First-principles data

According to GGA-PBEsol, the band of the Si-O stretch of OH bonded to Si (mixed with the motion of the slab's own bonds; the higher in wavenumber of 2 such; 2 modes per cell) at the reacting site after the step O-Ru(C5H5)* + HCOOH → O-Ru(O2CH)* + CpH (earlier: RuCp2 binds at O-H and loses Cp as CpH) on α-cristobalite SiO2(101) with 4.9 single silanols per nm² (1.6 nm² cell) (remark: not checked against measurements; the product may have lower forms) has an infrared intensity (per cell, field normal to the surface) of 34 km/mol.